Calculated properties

We ran PBE+U on MnTlCs₂Cl₆ (space group R-3m, rhombohedral) and found that its E_form is -1.69 eV per atom. When LiFeF4 (space group I41md) is calculated with r²SCAN+U, the largest altermagnetic band splitting is 0.27 eV and the avg. altermagnetic splitting ΔE_avg is 0.057 eV. When V₂O₃ (space group Pbcn, orthorhombic) is calculated with r²SCAN+U, the E_form is -2.47 eV per atom. As measured, V2O3 (hexagonal, R-3c) has a formation enthalpy of -1218.8 kJ/mol (298 K). We ran r²SCAN+U on Mn₂LiO₄ (space group Imma, orthorhombic) and found that its average deinsertion voltage V_av (100% of Li removed) is 3.89 V. We ran DFT (PBE) on delafossite GaCuO₂ and found that its crystal density is 6.03 g/cm³, its energy above the convex hull of competing phases is -15 meV atom⁻¹ and its cohesive energy of the solid is 4.40 eV per atom. As measured, it has a density of 6.034 g/cm³ (X-ray). When Bi₂Ba₂O₂Te₃ (space group C2/m, monoclinic) is calculated with HSE06 hybrid DFT, the theoretical smallest direct gap is 1.75 eV. We ran r2SCAN meta-GGA on Ni2SiP3 (space group P21) and found that its bulk modulus B_0 is 146 GPa. When Fe₂CdS₄ (space group Pc, monoclinic) is calculated with r2SCAN meta-GGA, the E_form is -0.58 eV per atom. We ran HSE06 hybrid DFT on LaCuMgTe3 (space group Cmcm) and found that its theoretical smallest direct gap is 1.32 eV. When AuCuBr₄ (space group P4₂/m, tetragonal) is calculated with HSE06 hybrid DFT, the theoretical smallest direct gap is 1.33 eV. We ran r²SCAN+rVV10 on KSb₂ (space group C2/m, monoclinic) and found that its crystal density is 4.46 g/cm³, its energy above the convex hull of competing phases is -11 meV atom⁻¹ and its cohesive energy of the solid is 2.56 eV per atom. We ran r2SCAN meta-GGA on LiNaSe (space group Pnma, orthorhombic) and found that its atomic volume is 19.5 A^3/atom. We ran r²SCAN+rVV10 on InPb₂Br₃Cl₂ (space group I4cm, tetragonal) and found that its crystal density is 5.97 g/cm³, its energy above the convex hull of competing phases is 35 meV atom⁻¹ and its cohesive energy of the solid is 3.10 eV per atom. We ran r2SCAN meta-GGA on TiCrAgS₄ (space group Imma, orthorhombic) and found that its net spin moment is 0.00 Bohr magnetons per atom. When VCrScO₇ (space group P1, triclinic) is calculated with r²SCAN+U, the net spin moment is 0.00 Bohr magnetons per atom. We ran DFT (PBE) on half-Heusler PtSmSb (remark: 4f levels left out) and found that its theoretical smallest direct gap is 0.14 eV.